DFT results

cyclic adsorbate C(CH3)(SiH3)CHCHCHCH on the Si termination of HfSi(210) (lattice constants a > c > b) / rev-vdW-DF2 / closest Si(ads)–Hf(surf) contact 2.77 Å / shortest Si(adsorbate)–Si(surface) bond length 2.83 Å / closest H(ads)–Hf(surf) contact 1.97 Å / closest C(ads)–Hf(surf) contact 2.63 Å / maximum C–C bond distance in the adsorbate 1.54 Å / C–Si bond length in the adsorbate 2.00 Å